First-principles data

r2SCAN predicts that AuGa3Ni4 (#123) has an absorption of a small sphere in water (400 to 700 nm) of 23 μm²/μm³ and an absorption of a small sphere in water (700 to 1350 nm) of 6.2 μm²/μm³.

r2SCAN predicts that Al8La3Sc (#160) has an absorption of a small sphere in water (400 to 700 nm) of 12 μm²/μm³ and an absorption of a small sphere in water (700 to 1350 nm) of 3.8 μm²/μm³.

r2SCAN gives Ag7Cu (#166) an absorption of a small sphere in water (400 to 700 nm) of 50 μm²/μm³ and an absorption of a small sphere in water (700 to 1350 nm) of 0.41 μm²/μm³.

r2SCAN gives Ga3Nb2Zr3 (#193) an absorption of a small sphere in water (400 to 700 nm) of 14 μm²/μm³ and an absorption of a small sphere in water (700 to 1350 nm) of 4.1 μm²/μm³.

r2SCAN gives BLaNi4 (#191) an absorption of a small sphere in water (400 to 700 nm) of 15 μm²/μm³ and an absorption of a small sphere in water (700 to 1350 nm) of 4.7 μm²/μm³.

r2SCAN gives In3Mg2Rh3 (#71) an absorption of a small sphere in water (400 to 700 nm) of 19 μm²/μm³ and an absorption of a small sphere in water (700 to 1350 nm) of 7.1 μm²/μm³.

r2SCAN predicts that CaPd6As4 (P-6m2) has an absorption of a small sphere in water (400 to 700 nm) of 21 μm²/μm³ and an absorption of a small sphere in water (700 to 1350 nm) of 6.1 μm²/μm³.

r2SCAN predicts that BGe2LaRu2 (#123) has an absorption of a small sphere in water (400 to 700 nm) of 13 μm²/μm³ and an absorption of a small sphere in water (700 to 1350 nm) of 7.4 μm²/μm³.

r2SCAN gives As2CaNi3 (#12) an absorption of a small sphere in water (400 to 700 nm) of 23 μm²/μm³ and an absorption of a small sphere in water (700 to 1350 nm) of 8.1 μm²/μm³.

r2SCAN gives SrCuAu4Zn2 (R-3m) an absorption of a small sphere in water (400 to 700 nm) of 24 μm²/μm³ and an absorption of a small sphere in water (700 to 1350 nm) of 2.6 μm²/μm³.

r2SCAN predicts that BaNiS2 (#129) has an absorption of a small sphere in water (400 to 700 nm) of 12 μm²/μm³ and an absorption of a small sphere in water (700 to 1350 nm) of 7.2 μm²/μm³.

r2SCAN predicts that Ge2LaLiZn2 (#164) has an absorption of a small sphere in water (400 to 700 nm) of 11 μm²/μm³ and an absorption of a small sphere in water (700 to 1350 nm) of 4.0 μm²/μm³.

r2SCAN gives CrW2 (#63) an absorption of a small sphere in water (400 to 700 nm) of 9.7 μm²/μm³ and an absorption of a small sphere in water (700 to 1350 nm) of 4.1 μm²/μm³.

r2SCAN gives In8Y (#139) an absorption of a small sphere in water (400 to 700 nm) of 5.5 μm²/μm³ and an absorption of a small sphere in water (700 to 1350 nm) of 1.4 μm²/μm³.

r2SCAN predicts that AgCuPt2 (#160) has an absorption of a small sphere in water (400 to 700 nm) of 19 μm²/μm³ and an absorption of a small sphere in water (700 to 1350 nm) of 3.8 μm²/μm³.

r2SCAN predicts that Co2PtS4 (#227) has an absorption of a small sphere in water (400 to 700 nm) of 16 μm²/μm³ and an absorption of a small sphere in water (700 to 1350 nm) of 6.5 μm²/μm³.

r2SCAN predicts that In2PdRu (#123) has an absorption of a small sphere in water (400 to 700 nm) of 19 μm²/μm³ and an absorption of a small sphere in water (700 to 1350 nm) of 6.7 μm²/μm³.

r2SCAN predicts that Au5Pd2Zn5 (#12) has an absorption of a small sphere in water (400 to 700 nm) of 27 μm²/μm³ and an absorption of a small sphere in water (700 to 1350 nm) of 1.8 μm²/μm³.

r2SCAN predicts that In3IrRh2Y3 (#189) has an absorption of a small sphere in water (400 to 700 nm) of 16 μm²/μm³ and an absorption of a small sphere in water (700 to 1350 nm) of 6.3 μm²/μm³.

r2SCAN predicts that Nb5Si3N (P63/mcm) has an absorption of a small sphere in water (400 to 700 nm) of 14 μm²/μm³ and an absorption of a small sphere in water (700 to 1350 nm) of 4.4 μm²/μm³.

r2SCAN predicts that MgPd2Sc (#123) has an absorption of a small sphere in water (400 to 700 nm) of 29 μm²/μm³ and an absorption of a small sphere in water (700 to 1350 nm) of 6.1 μm²/μm³.

r2SCAN predicts that FeZnZr2 (#123) has an absorption of a small sphere in water (400 to 700 nm) of 12 μm²/μm³ and an absorption of a small sphere in water (700 to 1350 nm) of 6.0 μm²/μm³.

r2SCAN gives GaGePtSc (#38) an absorption of a small sphere in water (400 to 700 nm) of 13 μm²/μm³ and an absorption of a small sphere in water (700 to 1350 nm) of 4.2 μm²/μm³.

r2SCAN+rVV10 gives GaLa4S2Se (#10) an absorption of a small sphere in water (400 to 700 nm) of 28 μm²/μm³ and an absorption of a small sphere in water (700 to 1350 nm) of 10 μm²/μm³.